When ordered Ge0.1Si0.9 in R3m is calculated with PBEsol, the effective mass of electrons is 0.26 m₀.